Simulation summary

[r2SCAN+U] Lu2CuO4 (I4/mmm): formation enthalpy = -3.0 eV/atom
[r2SCAN] alpha-SnS (Pnma): formation enthalpy = -0.5 eV/atom; vs experiment: formation enthalpy -100 kJ/mol (298 K)
[r2SCAN] K7LiTe (P-6m2): formation enthalpy = -0.4 eV/atom
[r2SCAN+rVV10] Hg4MoO5 (P2/c): formation enthalpy = -1.0 eV/atom
[r2SCAN+rVV10] MoCoGa (F-43m): formation enthalpy = -0.1 eV/atom
[r2SCAN+rVV10] Sn5S (Pmma): formation enthalpy = -0.1 eV/atom
[HSE06+D3] YNbOTe2 (R-3m): formation enthalpy = -1.8 eV/atom
[HSEsol] CuSbTe2 (copper antimony ditelluride) (P3m1): formation enthalpy = -0.1 eV/atom
[r2SCAN] TlSbO2 (Pbcm): formation enthalpy = -1.2 eV/atom
[r2SCAN] KMnSe2 (R-3m): formation enthalpy = -1.0 eV/atom
[PBEsol] Ti3Re2Ge3 (P63/mcm): formation enthalpy = -0.4 eV/atom
[r2SCAN+U] Li2TiMoO6 (R3): formation enthalpy = -2.5 eV/atom
[r2SCAN] Li9O4 (P-31m): formation enthalpy = -1.8 eV/atom
[HSE06+D3] MgSnSb2 (I-42d): formation enthalpy = -0.1 eV/atom
[r2SCAN+rVV10] MgCd3Sb8 (C222): formation enthalpy = -0.1 eV/atom
[r2SCAN+U] Ta3V5O15 (P-1): formation enthalpy = -2.8 eV/atom
[r2SCAN] Zr3TeSe2 (P-6m2): formation enthalpy = -1.4 eV/atom
[r2SCAN+rVV10] MnAlSi (P4/mmm): formation enthalpy = -0.2 eV/atom
[r2SCAN] TmGeO (P63mc): formation enthalpy = -2.4 eV/atom
[r2SCAN] AcTaO4 (Cmc21): formation enthalpy = -3.5 eV/atom
[r2SCAN] Na3CaB6C6 (P312): formation enthalpy = -0.1 eV/atom
[r2SCAN+rVV10] As2TeS2 (C2): formation enthalpy = 0.0 eV/atom
[r2SCAN] GaAlTiO5 (Amm2): formation enthalpy = -2.9 eV/atom
[r2SCAN+rVV10] MoTeO2F6 (Cm): formation enthalpy = -2.3 eV/atom
[r2SCAN] HfZrO4 (P2/c): formation enthalpy = -3.7 eV/atom
[r2SCAN] rock salt europous oxide: formation enthalpy = -3.0 eV/atom; vs experiment: formation enthalpy -589.9 kJ/mol (cubic, 298 K)
[r2SCAN+U] Ni5O4(SO4) (R-3m): formation enthalpy = -1.2 eV/atom
[r2SCAN] Na2BiSbSe4 (C2): formation enthalpy = -0.8 eV/atom
[r2SCAN+rVV10] Ag4Bi2O5 (Pnna): formation enthalpy = -0.7 eV/atom
[r2SCAN] CdSnIrO6 (P312): formation enthalpy = -1.2 eV/atom
[rev-vdW-DF2] Sn5Sb2 (R-3m): formation enthalpy = 0.0 eV/atom
[r2SCAN] NaY3Se4 (Pm-3m): formation enthalpy = -2.0 eV/atom